First-principles data

crystal; symmetry; case; functional; remark; result
4H-silicon carbide; -; zinc incorporated on the carbon sublattice (Zn_C), lattice site of multiplicity 2 and Wyckoff letter b, bonded to 4 Si, bond lengths averaging 1.88 Å; HSE; a further charge may be stable; "highest stable charge 4 e; lowest stable charge -2 e"
2H-tungsten diselenide; -; germanium incorporated on the selenium sublattice (Ge_Se); r2SCAN+rVV10 with HSE06 band edges; -; "highest stable charge 0.00 e; lowest stable charge -2 e"
m-zirconia; -; boron incorporated on the oxygen sublattice (B_O), substitutional on Wyckoff letter e (multiplicity 4), CN(Zr) = 3, CN(O) = 1, overall mean neighbour distance 2.21 Å; DD-RSH-CAM; a further charge may be stable; "highest stable charge 5 e; lowest stable charge -3 e"
tungstenite (tungsten disulfide); P6_3/mmc, #194; yttrium incorporated on the tungsten sublattice (Y_W); DD-RSH-CAM; this method missed its lab check; highest stable charge 0.00 e
alpha-Al2O3; R-3c; La on Al's site; r2SCAN with HSE06 band edges; -; "highest stable charge 1 e; lowest stable charge 0.00 e"
aluminum nitride; -; carbon incorporated on the aluminum sublattice (C_Al); HSE; this method missed its lab check; "highest stable charge 1 e; lowest stable charge -1 e"
wurtzite CdS; P63mc; B on S's site; DD-RSH-CAM; a further charge may be stable; "highest stable charge 3 e; lowest stable charge -1 e"
tantalum(V) nitride; Cmcm, #63; titanium incorporated on the tantalum sublattice (Ti_Ta), Wyckoff position 4c, coordinated by 6 N at an average distance of 2.08 Å; HSE; this method missed its lab check; "highest stable charge 3 e; lowest stable charge -1 e"